First-principles data

## Mg2MnF6 (space group P-31m, trigonal), absolute temperature 600 K
r²SCAN+U results
lattice thermal conductivity along the a axis: 4.3 W/(m K)
lattice thermal conductivity κl in the b direction: 4.3 W/(m K)
κL along c: 3.3 W/(m K)

## EuOs2P2 (space group I4/mmm, tetragonal)
r²SCAN results
per-axis rms displacement of Eu atoms from equilibrium at 0 K: 0.038 angstrom
per-axis rms displacement of Os atoms from equilibrium at 0 K: 0.030 angstrom
per-axis rms displacement of P atoms from equilibrium at 0 K: 0.045 angstrom

## La2Pd2O5 (space group P4_2/m, tetragonal), absolute temperature 600 K
r²SCAN results
median mean free path of heat carriers: 31 nm
median vg (heat carriers): 2.7 km s⁻¹
κ-weighted median phonon relaxation time: 8.6 ps

## Sr3Ta2O8 (space group C2/c), at 300 K
r²SCAN results
a-axis lattice thermal conductivity of a single 100 nm grain: 2.5 W/(m K)
κL along b in a single 100 nm grain: 2.2 W/(m K)
phonon thermal conductivity in the c direction inside one 100 nm grain: 3.1 W/(m K)